DFT (PBE) predicts that BaSrZr2O6 (P4/mmm) has a calculated density of 5.621 g cm⁻³, an average nearest-neighbor distance of 2.267 Å, a lattice parameter a of 4.205 Å, a c-axis length of 8.410 Å and a mean bond length between the Zr site and its 6 nearest neighbours of 2.103 Å.

DFT (PBE) predicts that L12 Pd3Fe (-1.2% isotropic strain within the (001) plane) has a calculated density of 10.70 g cm⁻³, an average nearest-neighbor distance of 2.716 Å, a shortest Fe nearest-neighbour distance of 2.716 Å, a maximum first-shell Fe–neighbour separation r_max of 2.754 Å and a strain perpendicular to the (001) plane of 1.505 %.

DFT (PBE) predicts that orthorhombic SnSSe (#24) has a calculated density of 3.887 g cm⁻³, an average nearest-neighbor distance of 2.484 Å, a lattice parameter a of 6.091 Å, a unit-cell parameter b of 6.341 Å, a c-axis length of 10.17 Å and a mean bond length between the Sn site and its 4 nearest neighbours of 2.505 Å.

DFT (PBEsol) predicts that trigonal silver aluminum oxide (#156) has a calculated density of 5.633 g cm⁻³, an average nearest-neighbor distance of 1.872 Å, a lattice parameter a of 3.040 Å, a c-axis length of 6.146 Å and a mean bond length between the Ag site and its 4 nearest neighbours of 2.305 Å.

In experiments on TaSe2 (P-3m1), the density is 8.569 g/cm³ (1T) and a = 3.477, c = 6.263 Å (1T). rev-vdW-DF2 predicts that 1T-tantalum(IV) selenide (#164) has a calculated density of 8.596 g cm⁻³, an average nearest-neighbor distance of 2.606 Å, a lattice parameter a of 3.470 Å, a c-axis length of 6.278 Å and a mean bond length between the Ta site and its 6 nearest neighbours of 2.606 Å.

rev-vdW-DF2 predicts that rhombohedral PbSnCl4 (#166) has a calculated density of 4.311 g cm⁻³, an average nearest-neighbor distance of 2.900 Å, a lattice parameter a of 4.332 Å and a mean bond length between the Cl site and its 3 nearest neighbours of 2.900 Å.

DFT-LDA predicts that LaAlNb2O8 (C2) has a calculated density of 5.363 g cm⁻³, an average nearest-neighbor distance of 1.906 Å, a lattice parameter a of 6.660 Å, a unit-cell parameter b of 11.27 Å, a c-axis length of 4.898 Å and a ∠(a, c) of the conventional cell of 126.1 °.

DFT (PBEsol) gives orthorhombic TiGeSi (#26) a calculated density of 5.458 g cm⁻³, an average nearest-neighbor distance of 2.531 Å, a lattice parameter a of 3.571 Å, a unit-cell parameter b of 8.636 Å, a c-axis length of 5.863 Å and a mean bond length between the Ti site and its 9 nearest neighbours of 2.671 Å.

In experiments on NbN (P63/mmc), a = 2.968, c = 5.549 Å (δ', anti-NiAs type, 298 K). In experiments on NbN (cubic, Fm-3m), the density is 8.47 g/cm³ (298 K). DFT (PBE) gives δ′-NbN (P63/mmc) (started as NiAs type) a calculated density of 8.124 g cm⁻³, an average nearest-neighbor distance of 2.240 Å, a lattice parameter a of 2.934 Å, a c-axis length of 5.860 Å and a shortest Nb nearest-neighbor distance of 2.240 Å.

rVV10 gives monoclinic H4FePtO4 (#10) a calculated density of 5.837 g cm⁻³, an average nearest-neighbor distance of 1.225 Å, a lattice parameter a of 4.340 Å, a unit-cell parameter b of 3.388 Å, a c-axis length of 6.173 Å and a ∠(a, c) of the conventional cell of 90.97 °.

r2SCAN meta-GGA gives tetragonal Na4MnN2S (#123) a calculated density of 2.853 g cm⁻³, an average nearest-neighbor distance of 2.266 Å, a lattice parameter a of 3.711 Å, a c-axis length of 8.747 Å and a mean bond length between the Mn site and its 4 nearest neighbours of 1.856 Å.

DFT (PBEsol) gives Cu2CeYSe4 (C2/m) a calculated density of 6.014 g cm⁻³, an average nearest-neighbor distance of 2.488 Å, a lattice parameter a of 13.01 Å, a unit-cell parameter b of 4.038 Å, a c-axis length of 7.127 Å and a ∠(a, c) of the conventional cell of 97.75 °.

r2SCAN meta-GGA gives tetragonal AlSiGeNbO8 (#119) a calculated density of 4.758 g cm⁻³, an average nearest-neighbor distance of 1.729 Å, a lattice parameter a of 6.321 Å, a c-axis length of 6.090 Å and a mean bond length between the Al site and its 8 nearest neighbours of 2.109 Å.

DFT (PBE) predicts that monoclinic Y4S5O (#8) has a calculated density of 3.993 g cm⁻³, an average nearest-neighbor distance of 2.538 Å, a lattice parameter a of 16.62 Å, a unit-cell parameter b of 3.983 Å, a c-axis length of 7.309 Å and a ∠(a, c) of the conventional cell of 113.9 °.

DFT (PBEsol) gives hexagonal SrZrRu6Si4 (#191) a calculated density of 7.877 g cm⁻³, an average nearest-neighbor distance of 2.521 Å, a lattice parameter a of 5.483 Å, a c-axis length of 7.268 Å and a mean bond length between the Zr site and its 20 nearest neighbours of 3.273 Å.

DFT (PBEsol) predicts that tetragonal LaNbC2 (#123) has a calculated density of 7.345 g cm⁻³, an average nearest-neighbor distance of 2.430 Å, a lattice parameter a of 3.437 Å, a c-axis length of 4.897 Å and a mean bond length between the La site and its 6 nearest neighbours of 2.436 Å.

DFT (PBEsol) gives monoclinic Pd2Au3Cu2Si3 (#10) a calculated density of 11.11 g cm⁻³, an average nearest-neighbor distance of 2.461 Å, a lattice parameter a of 5.860 Å, a unit-cell parameter b of 2.823 Å, a c-axis length of 9.477 Å and a ∠(a, c) of the conventional cell of 104.5 °.

DFT (PBEsol) predicts that tetragonal zirconium orthogermanate (#119) has a calculated density of 5.068 g cm⁻³, an average nearest-neighbor distance of 1.931 Å, a lattice parameter a of 3.819 Å, a c-axis length of 10.24 Å and a mean bond length between the Ge site and its 6 nearest neighbours of 1.928 Å.

DFT (PBEsol) gives Pb3C2Ge (Imm2) a calculated density of 8.931 g cm⁻³, an average nearest-neighbor distance of 2.375 Å, a lattice parameter a of 3.861 Å, a unit-cell parameter b of 11.99 Å, a c-axis length of 5.770 Å and a first-shell ⟨d⟩ at the Pb site of 2.326 Å.

r2SCAN meta-GGA predicts that Nb3Al3C5 (P63/mmc) has a calculated density of 5.668 g cm⁻³, an average nearest-neighbor distance of 2.089 Å, a lattice parameter a of 3.256 Å, a c-axis length of 26.79 Å and a mean bond length between the Nb site and its 6 nearest neighbours of 2.304 Å.

r2SCAN meta-GGA gives Cr2In (I4/mmm) a calculated density of 8.451 g cm⁻³, an average nearest-neighbor distance of 2.523 Å, a lattice parameter a of 3.012 Å, a c-axis length of 9.476 Å and a mean bond length between the In site and its 14 nearest neighbours of 2.883 Å.

r2SCAN meta-GGA predicts that monoclinic Pt4SiPb3 (#6) has a calculated density of 14.31 g cm⁻³, an average nearest-neighbor distance of 2.570 Å, a c-axis length of 6.744 Å and a mean bond length between the Pb site and its 8 nearest neighbours of 3.096 Å.

As measured, YAlO3 (perovskite, Pnma) has a density of 5.35 g/cm³ (from unit-cell volume). DFT (PBEsol) predicts that tetragonal yttrium monoaluminate (#140) has a calculated density of 5.449 g cm⁻³, an average nearest-neighbor distance of 1.961 Å, a lattice parameter a of 5.188 Å, a c-axis length of 7.421 Å and a mean bond length between the Y site and its 12 nearest neighbours of 2.617 Å.

rev-vdW-DF2 gives monoclinic ordered WTaS0.5Te3.5 (#8) a calculated density of 9.063 g cm⁻³, an average nearest-neighbor distance of 2.676 Å, a lattice parameter a of 28.32 Å, a unit-cell parameter b of 3.557 Å, a c-axis length of 6.168 Å and a ∠(a, c) of the conventional cell of 102.6 °.

DFT (PBE) gives Ti3NbSi8 (Cm) a calculated density of 4.395 g cm⁻³, an average nearest-neighbor distance of 2.506 Å, a lattice parameter a of 7.093 Å, a unit-cell parameter b of 7.203 Å, a c-axis length of 7.047 Å and a ∠(a, c) of the conventional cell of 104.6 °.

DFT (PBEsol) predicts that orthorhombic ZrVGe4 (#22) has a calculated density of 7.471 g cm⁻³, an average nearest-neighbor distance of 2.641 Å, a lattice parameter a of 5.032 Å, a unit-cell parameter b of 8.617 Å, a c-axis length of 8.870 Å and a mean bond length between the Zr site and its 10 nearest neighbours of 2.797 Å.

In experiments on TiO2 (phase not stated), the density is 4.26 g/cm³ (theoretical density). DFT (PBE) gives cubic titania (#227) a calculated density of 1.788 g cm⁻³, an average nearest-neighbor distance of 1.820 Å, a lattice parameter a of 8.404 Å and a mean bond length between the Ti site and its 4 nearest neighbours of 1.820 Å.

PBE+D3(BJ) predicts that hexagonal Al4N3P (#187) has a calculated density of 2.829 g cm⁻³, an average nearest-neighbor distance of 1.996 Å, a lattice parameter a of 3.456 Å, a c-axis length of 10.27 Å and a mean bond length between the Al site and its 3 nearest neighbours of 1.996 Å.

DFT (PBEsol) gives tetragonal ordered Hf0.75Zr0.25S2 (#121) a calculated density of 6.135 g cm⁻³, an average nearest-neighbor distance of 2.498 Å, a lattice parameter a of 6.146 Å, a c-axis length of 12.66 Å and a first-shell ⟨d⟩ at the S site of 2.896 Å.

In experiments on PdAl (Pm-3m), the density is 7.812 g/cm³ (cubic, phase stable above 1128 K, X-ray) and a = 3.036 Å (CsCl type, high-temperature phase). r2SCAN meta-GGA predicts that B2 PdAl (#221) has a calculated density of 7.789 g cm⁻³, an average nearest-neighbor distance of 2.643 Å, a lattice parameter a of 3.052 Å and a mean bond length between the Al site and its 8 nearest neighbours of 2.643 Å.

Measurements on Mg3As2 (P-3m1) find a = 4.26, c = 6.738 Å (hexagonal high-temperature modification). Measurements on Mg3As2 (Mn2O3 type, Ia-3) find a density of 3.148 g/cm³. DFT (PBEsol) gives β-Mg3As2 (P-3m1) a calculated density of 3.523 g cm⁻³, an average nearest-neighbor distance of 2.664 Å, a lattice parameter a of 4.259 Å, a c-axis length of 6.683 Å and a mean bond length between the As site and its 7 nearest neighbours of 2.752 Å.

DFT (PBE) gives orthorhombic Rb4AgInH8 (#65) a calculated density of 2.844 g cm⁻³, an average nearest-neighbor distance of 2.149 Å, a lattice parameter a of 8.367 Å, a unit-cell parameter b of 8.504 Å, a c-axis length of 9.397 Å and a mean bond length between the Rb site and its 8 nearest neighbours of 3.103 Å.